DFT results

optB88-vdW predicts that the (110) surface of AuGeP2 in I-42d (3.9 Å film) (remark: doubtful: it includes the strain energy of another functional's geometry) has a surface energy per unit area of 0.73 J m-2. DFT-PBEsol gives a BeCdSe₂(1 0 0) slab in Pmn2₁, no. 31 (7.8 Å thick layer) a surface energy per unit area of 0.35 J m-2. DFT (LDA) predicts that a Hf₂TiO₆(0 0 1) slab in P4₂/mnm, no. 136 (9.4 Å thick layer) (remark: doubtful: it includes the strain energy of another functional's geometry) has a surface energy per unit area of 2.15 J m-2. DFT-r2SCAN gives a Ca₄S₃(112̄0) slab in R3̄m, no. 166 (9.9 Å thick layer) a surface energy per unit area of 0.90 J m-2. MS1 predicts that an YbNi₂Si₂(1 0 0) slab in I4/mmm, no. 139 (7.8 Å thick layer) (remark: doubtful: it includes the strain energy of another functional's geometry) has a surface energy per unit area of 1.51 J m-2. DFT-HSE06 gives a Cd₂Zn₃S₃Se₂(112̄0) slab in R3m, no. 160 (4.0 Å thick layer) a surface energy per unit area of 0.26 J m-2. r²SCAN+SOC predicts that a Pd₃AuSn₂Sb₆(0001) slab in R3̄, no. 148 (7.5 Å thick layer) (remark: doubtful: it includes the strain energy of another functional's geometry) has a surface energy per unit area of 0.90 J m-2. r²SCAN+D4 predicts that the (100) surface of InGa2Al3P6 in C2 (11.7 Å film) (remark: doubtful: it includes the strain energy of another functional's geometry) has a surface energy per unit area of 1.07 J m-2. DFT-r2SCAN gives a NaInSe₂(112̄0) slab in R3̄m, no. 166 (4.0 Å thick layer) a surface energy per unit area of 0.26 J m-2. DFT-PBEsol predicts that a ZrNb₂WN₄(112̄0) slab in P3m1, no. 156 (7.4 Å thick layer) has a surface energy per unit area of 2.41 J m-2. PET-OMAD-S (machine-learned potential) predicts that an Y₂Rh₂Zn(1 0 0) slab in C2/c, no. 15 (9.5 Å thick layer) has a surface energy per unit area of 1.34 J m-2. vdW-DF2 gives a U₂O₂Te(1 0 1) slab in I4/mmm, no. 139 (3.7 Å thick layer) (remark: doubtful: it includes the strain energy of another functional's geometry) a surface energy per unit area of 0.78 J m-2. DFT-PBEsol gives the (10-10) surface of AuCoS2 in R-3m (9.6 Å film) a surface energy per unit area of 1.10 J m-2. DFT-r2SCAN gives a Fr₂RbSb(0001) slab in P6₃/mmc, no. 194 (6.0 Å thick layer) a surface energy per unit area of 0.12 J m-2. r²SCAN+D3(BJ)-ATM gives the (100) surface of AgCd2AlSe4 in I-42m (6.0 Å film) (remark: doubtful: it includes the strain energy of another functional's geometry) a surface energy per unit area of 0.67 J m-2. DFT-PBEsol gives a KAuCl₂(112̄0) slab in P6₃/mmc, no. 194 (7.4 Å thick layer) a surface energy per unit area of 0.10 J m-2.